Simulation summary

CH2(ads) → CH(ads) + H(ads) on CoAl(110) with mixed Al/Co termination was studied in rev-vdW-DF2, where its stretched C-H bond length in the TS geometry (bond breaking) equals 1.50 Å, its magnitude of the TS imaginary frequency with the slab atoms held fixed equals 672 cm^-1, its q_ads(TS), net Bader charge equals -0.82 e and its zero-point energy contribution to the forward activation barrier equals -0.06 eV.
Within r²SCAN, a free-standing 0.41 nm thick (110) film of RuSi (space group Pm-3m) (2 atomic layers, 300 K, current along [001]) (remark: not checked against measurements) is found to have a ballistic conductance per unit width of 5.11 G₀/nm, a Sharvin conductance per unit area of 0.960 ×10¹⁵ S/m², a specific ballistic conductance (G/A) divided by its bulk value of 2.21 and a bulk-normalized conductivity (CRTA, same τ as bulk) of 1.03.
Within LC-ωPBE, a •Si≡O_3 centre near the polar-face 4H-SiC/SiO2 interface (4.6 Å into the amorphous SiO2 from interface 1, the Si face, (0001), of 4H-SiC against SiO2, total charge 0, reaction: Si• + HF → Si-F + H) (remark: one path at one site in one model; the released atom ends up bonded, not free; an end point may not be fully relaxed; more than one step, with one saddle converged; the reactants have a lower arrangement; not checked against measurements) is found to have an activation energy of the forward reaction of 0.93 eV.
Within r²SCAN ΔSCF on r²SCAN+rVV10 geometries, a surface Si atom (bonded to 4 Ni and Si, and to N of the adsorbate; level with the adsorbate-free surface's top heavy atom) beside intact adsorbed HNMe2 on bare, unpassivated NiSi(010) (space group No. 62, Pnma setting, b shortest) (surface coverage 0.89 nm⁻²) (remark: its lab check passed, but had no case like this; the thin slab distorts; the surface is metastable, as it has a lower form) is found to have a Si 2p3/2 core-level binding energy (CLBE, Fermi-level reference, aligned to one measured peak) of 99.81 eV, a Si 2p3/2 binding energy shift relative to the substrate peak of 0.25 eV, an initial-state part of BE(Si 2p3/2) − BE(substrate Si 2p3/2) of 0.15 eV and a final-state contribution to the Si 2p3/2 core-level shift relative to the substrate peak of 0.10 eV.
a freestanding (100)-oriented antipolar Pbca ZrO2 thin film with a thickness of 4 cation layers (indices based on a 10.1 × 5.3 × 5.1 Å unit cell, bare surfaces) was studied in r²SCAN+rVV10 (remark: not checked against measurements), where its effective CN in cation plane 1, numbered from the surface inward and averaged over both faces equals 5.4 and its effective CN in cation plane 2, numbered from the surface inward and averaged over both faces equals 6.8.
Within r²SCAN+rVV10, free-standing graphene with a 21.8° tilt boundary of pentagons and heptagons (in a periodic sheet of 96 atoms) is found to have a total magnetization of 0.00 μ_B, a radius of the widest straight channel through the sheet (to the nuclei) of 1.54 Å and an out-of-plane buckling of 0.03 Å.
the water-solvated [Zn(CH2N5)2(H2O)4] complex (octahedral, singlet, ligand bound by 2 ring N; ligand, in any protonation state: 5-aminotetrazolate) was studied in ωB97M-V/SMD//B3LYP-D4 with 12 explicit outer waters, where its combined IAO charge of all outer-sphere H2O molecules equals -0.13 e.
Within LAK on r²SCAN geometries, an H atom (neighbours Zn at 1.76 Å (which has 3 O), Zn at 1.78 Å (4 O); nearest O at 2.26 and 2.35 Å) with the most spin in its sphere at interstitial H (charge 0; as H on metal; nearest metals Zn at 1.8 Å, Zn at 1.8 Å, In at 2.7 Å, Ga at 2.9 Å and In at 3.1 Å) in low-density a-InGaZnO4 (ρ = 4.75 g/cm³) (remark: a learned potential made the glass; the structure isn't a minimum in HSE06; this form is never the stable one in HSE06) is found to have a site-projected s spin magnetisation (PAW sphere) of 0.186 electrons.
one Al atom on free-standing monolayer h-BN with a four-atom hole (one N and its three neighbours) whose 6 rim atoms are replaced by O (where it lands) was studied in r²SCAN+rVV10, where its q_Bader(Al) equals 0.18 e, its Hirshfeld moment on Al equals 0.70 μ_B, its total magnetisation equals 1 μ_B and its d_min(Al–O) equals 2.44 Å.
Within r²SCAN, a Zn atom (bonded to 3 O; to 4 O without the defect; 1.60 Å from the defect) at an O vacancy (charge 0; the missing O was bonded to 4 Zn; nearest metals Zn at 1.6 Å, Zn at 1.7 Å, Zn at 1.8 Å, Zn at 1.9 Å and Zn at 2.7 Å) in amorphous mixed oxide of indium, gallium and zinc in the atomic proportions 1:3:6 (remark: such values missed their lab check; a learned potential made the glass) is found to have a zinc-67 quadrupolar coupling C_Q of 15.9 MHz and an electric field gradient asymmetry parameter of 0.63.
Within optB88-vdW//r²SCAN+rVV10, the reaction O-[C4H12NSi]* + Ta(NMe2)5 → O-Ta(NMe2)4* + [C4H12NSi]NMe2 (Ta(NMe2)5 = pentakis(dimethylamido)tantalum) at a full inhibitor layer of bis(dimethylamino)dimethylsilane (bound by SiMe2(NMe2)2 + H* → SiC4H12N* + C2H7N; 2.1 per nm²), less one molecule per cell, on amorphous SiO2 surface bearing 4.1 OH groups per nm² (1.45 nm² of surface per supercell) (remark: not checked against measurements; one patch of a glass that a learned potential made; the reference layer relaxed to a lower form; the slab has a lower form) is found to have a ΔE_rxn (separated reactants → adsorbed products) of -0.16 eV and an overall reaction energy, separated reactants to separated products of -0.12 eV.
the oxidation of the Ge–H bond in the germanium cluster model GeH2(GeH3)-H by HO2⁻ in water (oxidation by a one-step mechanism, 1 mol dm⁻³ etchant, 3 explicit water molecules added) was studied in ωB97M-V/C-PCM//B3LYP-D4 (remark: this method missed its lab check; the change with temperature is unreliable; B3LYP-D4 and ωB97M-V disagree, so the saddle may be misplaced; probably too high, as this functional overestimates saddles with a long O-O bond; ωB97M-V's barriers for Ge and SiGe are far above those from measured etch rates), where its lg(k/s⁻¹) per bond from Eyring theory at 80 °C and c(etchant) = 1 mol/L equals -10.9.